Task: estimate the r²SCAN+SOC result for CaPtGa2(010) (Cmcm, orthorhombic) (15.1 Å thick).
Answer: surface energy γ 0.9 J/m2

Task: estimate the LDA result for BaHfWN4(110) (P2_1/m, monoclinic) (7.9 Å thick).
Answer: theoretical smallest valence-to-conduction band gap at the same k-point 1.811 eV

Q: What does HSE06 give for CoNiCuAl3(110) (P4mm, tetragonal) (4.1 Å thick)?
A: The average DOS within approximately ±0.2 eV of the Fermi level is 0.318 states/eV per atom, the spin polarization ratio near the Fermi energy is -10.22 % and the highest spin magnetic moment among all atomic sites is 1.740 Bohr magnetons.

Q: What does r2SCAN give for Hf substituting for Ti (site 1 of 2) in Ba4Ti3O10 (Fmm2) (1 in 6)?
A: The substitution energy is -1.1 eV.

Q: What does PET-MAD-S 1.6 (machine-learned potential) give for Pb substituting for Sn (next to 3 Ni and 3 Pd) in PdAuNiSn2 (P3m1) (1 in 12)?
A: The substitution energy is 0.7 eV.

Q: What does HSE06 give for Ti3Rh(001) (Cmcm, orthorhombic) (4.4 Å thick)?
A: The work function Φ is 4.0 eV.

Q: What does PBEsol give for Cd_Ag in Ta8Ag (I4/mmm, tetragonal) (on 1 of 5 sublattice sites)?
A: The average DOS within approximately ±0.4 eV of the Fermi level is 0.902 states/eV per atom.

Q: What does r2SCAN give for Pb_As (site 4 of 6) in BaAs2 (Pc, monoclinic) (on 1 of 24 sublattice sites)?
A: The total spin magnetic moment of the cell is 1 Bohr magnetons and the highest spin magnetic moment among all atomic sites is 0.171 Bohr magnetons.

Task: estimate the PBEsol result for Ba3PbTi2Nb2O12 (I4mm).
Answer: volume per atom 13 Å3/atom

Task: estimate the BEEF-vdW result for Zn_Si in Mg2LaSi2 (P4/mmm, tetragonal) (on 1 of 16 sublattice sites) (remark: doubtful: it includes the strain energy of another functional's geometry).
Answer: substitution energy 0.5 eV

Q: What does PBEsol give for Sb_S (site 1 of 3) in Zn2SSe (Pm, monoclinic) (on 1 of 6 sublattice sites) (remark: doubtful)?
A: The total spin magnetic moment of the cell is 0.333 Bohr magnetons and the highest spin magnetic moment among all atomic sites is 0.081 Bohr magnetons.

Q: What does rev-vdW-DF2 give for a two-dimensional (2D) nanosheet of TaO2I (Cmcm, orthorhombic) (2 layers thick)?
A: The hole eff. mass (directional harmonic avg.) is 0.622 m0.

Q: What does HISS give for Va_Y (q = 0) in La3YSb4 (Cmmm, orthorhombic) (calculated in a cell of 32 atoms)?
A: The average DOS within approximately ±0.4 eV of the Fermi level is 0.323 states/eV per atom.

Task: estimate the HSE06 result for CuAg3O4 (Fmmm, orthorhombic) (remark: doubtful: it relaxed to a cell whose proportions differ from the given one's by over 8%).
Answer: volume per atom 14 Å3/atom

Q: What does SevenNet-0 (machine-learned potential) give for Cu4AlGa3Te8 (C2, monoclinic)?
A: The E_form is -0.3 eV per atom.

Q: What does PET-MAD-S 1.6 (machine-learned potential) give for Nb3V4Sn2 (P-3m1, trigonal)?
A: The E_form is -0.1 eV per atom.